First-principles data

crystal & symmetry & system & method & remark & result \\
\hline
LaPdZn & Pnma & Ga on the Zn site, site fraction 1/8 & r²SCAN+SOC & - & density of states N(E) averaged over approximately EF ± 0.4 eV 0.615 states/eV per atom \\
NbS & P-3m1 & Ti on the Nb site, site fraction 1/18 & PET-MAD-S 1.6 (machine-learned potential) & - & substitution energy E_sub -1.02 eV \\
Ni5Sn7 & I4mm & In on the Sn site (site 3 of 3), site fraction 1/21 & r²SCAN & - & substitution energy E_sub -0.45 eV \\
TaAu4 & I4/mmm & - & PET-MAD-S 1.6 (machine-learned potential) & - & mean atomic volume 17.6 Å³ per atom \\
Gd3Ni3Al2Ga & Amm2 & - & SevenNet-0 (machine-learned potential) & - & bulk modulus K 95 GPa \\
Cd3Zn2S2Te3 & R3m & (11-20) face, film thickness 4.3 Å & HSE12s & - & theoretical bandgap 3.08 eV \\
TiTaCu & P4/nmm & - & MACE-MPA-0 (machine-learned potential) & - & VRH shear modulus G 50.63 GPa; Young's modulus E in the Hill approximation 137.5 GPa; c11 187.0 GPa; c12 147.7 GPa; c13 129.8 GPa; c33 272.9 GPa \\
Al2SbBi & I-42d & (110) face, film thickness 8.8 Å & sX-LDA & - & theoretical bandgap 0.86 eV \\
Ir2Rh & I41/amd & - & r²SCAN & - & mean atomic volume 14.0 Å³ per atom \\
ZrRh3Ge2 & P63/mmc & - & GGA-PBEsol & - & c33 295.7 GPa; c44 72.43 GPa; Voigt-Reuss-Hill Poisson ratio ν_VRH 0.333; polycrystalline longitudinal sound velocity 5.566 km s⁻¹; polycrystalline transverse sound velocity 2.785 km s⁻¹; Debye temperature from elastic constants 376.9 K \\
Hf5VC2N4 & P3m1 & - & PBEsol+DMFT & - & maximum PM-phase persistent d-shell moment 0.471 μB; largest instantaneous d-electron local moment 1.860 μB \\
CdZn3Se2Te2 & P3m1 & (11-20) face, film thickness 8.4 Å & r²SCAN+D3(BJ)-ATM & - & electron affinity 3.53 eV \\
RbTlS & P3m1 & Te on the S site, site fraction 1/9 & GGA-PBEsol & - & substitution energy E_sub 0.22 eV \\
Sn3SiSe6O2 & C222 & - & HSE & doubtful: it includes the strain energy of another functional's geometry & ΔHf -0.41 eV per atom \\
ZrAgAl & - & thin (001)-oriented layer, thickness: approx. 11 Å, indexing: ordered cell, substitution: Hg for outermost Ag & optB86b-vdW & - & work function Φ 4.46 eV \\
Ca6Pd5Ag & Cmmm & neutral Ca antisite on the Pd site (site 3 of 3), cell size N_atoms = 36 & r²SCAN & - & mean radial shift ⟨Δr⟩ of the defect's first neighbours (negative if inward) 0.231 angstrom; displacement d_max of the most displaced host atom 0.269 angstrom \\
RhCo3Sb12 & R-3 & As on the Sb site (next to 1 Co, 1 Rh and 2 Sb), site fraction 1/24 & HSE & - & substitution energy E_sub 0.08 eV \\
Ga7P2As2Sb3 & Cm & neutral missing Ga atom (site 6 of 7), cell size N_atoms = 42 & r²SCAN & - & mean radial shift ⟨Δr⟩ of the defect's first neighbours (negative if inward) -0.311 angstrom; displacement d_max of the most displaced host atom 0.383 angstrom \\
V6PtIn & Pm-3 & neutral Pt antisite on the In site, cell size N_atoms = 32 & mBEEF & - & density of states N(E) averaged over approximately EF ± 0.4 eV 1.149 states/eV per atom \\
CoAl & P3m1 & - & GGA-PBEsol & - & density of states N(E) averaged over approximately EF ± 0.4 eV 0.820 states/eV per atom; spin polarisation in the vicinity of the Fermi level -39.29 %; largest atomic spin magnetic moment 1.842 μB \\
MnCrPt6 & P4/mmm & - & LDA (VWN) & - & density of states N(E) averaged over approximately EF ± 0.4 eV 1.022 states/eV per atom; spin polarisation in the vicinity of the Fermi level 53.10 %; largest atomic spin magnetic moment 3.643 μB \\
NaAlSe2 & I4/mcm & (100) face, film thickness 7.5 Å & r²SCAN+D3(BJ)-ATM & - & electron affinity 3.19 eV \\
Co3BSn & Pm-3m & neutral missing B atom, 35-atom supercell, elemental reference states & r²SCAN & doubtful: the cells may be in different spin or electronic states, so their differences needn't come from the stated change & E_form -1.17 eV \\
V3S2 & - & Ti on the vanadium site (13-fold site) in a sheet, doped with 16.7% titanium & HSE & doubtful & work function Φ 4.23 eV \\